Calculated properties

With r²SCAN, we obtain for Ca6Ti5GeO18 (P21/c) a formation energy of -3.29 eV per atom.
With PBEsol, we obtain for Ba2PbBi2 (Immm) a formation energy of -0.76 eV per atom.